Calculated properties

Crystal	Case	Theory	Shortest nonbonded distance from adsorbate W to surface H [Å]
W(NtBu)2(NMe2)2 adsorbed on Si(100)-(2×1), with one NH2 and one H on each dimer, and every NH2 on the same side of the row	coverage 0.42 per nm², intact	r2SCAN+rVV10	3.10